First-principles data

According to r2SCAN, Ti5RhSb2 [I4/mcm] has a states at the Fermi level of 1.03 per eV per atom.